First-principles data

When hexagonal NiKN3O9 (space group P-6c2) is calculated with PBE+U, the a-axis lattice constant is 7.099 Å and the lattice parameter c is 9.100 Å. When trigonal V2Hf3Se10 (space group P-3m1) is calculated with PBE+D3(BJ), the a-axis lattice constant is 3.595 Å, the lattice parameter c is 29.55 Å, the ρ is 7.164 g/cm^3, the average nearest-neighbor distance is 2.599 Å, the min. V–1NN distance is 2.531 Å and the maximum first-shell V–neighbour separation r_max is 2.532 Å. We ran DFT-PBEsol on monoclinic ordered Ga0.75Al0.25As (space group Pm) ((001) biaxial strain, ε = +2%) and found that its a-axis lattice constant is 7.079 Å, its length of lattice vector b is 4.095 Å, its lattice parameter c is 13.10 Å, its ρ is 4.688 g/cm^3, its average nearest-neighbor distance is 2.476 Å and its min. As–1NN distance is 2.472 Å. We ran DFT-PBEsol on monoclinic Cu3Co3V2 (space group C2/m) (uniaxial strain ∥ [001]: -4.5%) and found that its a-axis lattice constant is 8.041 Å, its length of lattice vector b is 3.533 Å, its lattice parameter c is 6.814 Å, its ρ is 8.925 g/cm^3, its average nearest-neighbor distance is 2.425 Å and its min. Co–1NN distance is 2.416 Å. When rhombohedral PbSnSTe (space group R3m) (under 4.5 GPa) is calculated with rev-vdW-DF2, the a-axis lattice constant is 4.248 Å, the lattice parameter c is 20.63 Å, the ρ is 7.504 g/cm^3, the average nearest-neighbor distance is 2.928 Å, the maximum first-shell Pb–neighbour separation r_max is 3.139 Å and the relative volume variation is -7.643 %. When tetragonal GeSn2N4 (space group I-42d) (under 16 GPa) is calculated with DFT-PBE, the a-axis lattice constant is 7.123 Å, the lattice parameter c is 6.557 Å, the ρ is 7.309 g/cm^3, the average nearest-neighbor distance is 1.916 Å, the min. Sn–1NN distance is 2.066 Å and the maximum first-shell Sn–neighbour separation r_max is 2.120 Å. We ran DFT-PBEsol on ScAlO3 (space group R3c) (-1.6% biaxial strain in the (0001) plane) and found that its a-axis lattice constant is 4.986 Å, its lattice parameter c is 13.34 Å, its ρ is 4.161 g/cm^3, its average nearest-neighbor distance is 1.897 Å, its min. O–1NN distance is 1.862 Å and its maximum first-shell O–neighbour separation r_max is 2.175 Å. In experiments on unstrained ScAlO3 (perovskite, Pnma), the density is 4.28 g/cm³. We ran PBE+U on SrFeB3O7 (space group Cmme) and found that its a-axis lattice constant is 8.182 Å, its length of lattice vector b is 12.02 Å and its lattice parameter c is 4.634 Å.